DFT results

According to HSE06, FeSr$_2$As$_2$O$_6$ (C2/m) has a calculated energy of the lowest unoccupied state relative to the highest occupied state of 2.962 eV and a highest spin moment of any atom of 3.534 Bohr magnetons.
According to HSE06, an As-on-Se substitution (As$_\text{Se}$) in Al$_2$MgSe$_4$ (I$\bar{4}$2m) (site fraction 1/20) has a calculated energy of the lowest unoccupied state relative to the highest occupied state of 1.666 eV, a total magnetization of the cell of 1 Bohr magnetons and a highest spin moment of any atom of 0.425 Bohr magnetons.